Simulation summary

compound	symmetry	system	functional	result
rhombohedral MgVBr₆	R-3, no. 148	(0001)-plane biaxial strain: -1.5%	DFT (PBEsol)	D(E) averaged from about 0.2 eV below to about 0.2 eV above E_F 0.613 states/eV per atom; spin polarisation in the vicinity of the Fermi level 100 %; maximum site-projected spin moment 1.201 μ_B; strain energy E_s 2.016 meV atom⁻¹; average in-plane stress (tensile positive) -0.860 GPa
Hf2MnPt9	P4/mmm	spins alternating (110) planes	r2SCAN meta-GGA	D(E) averaged from about 0.4 eV below to about 0.4 eV above E_F 0.504 states/eV per atom; maximum site-projected spin moment 4.168 μ_B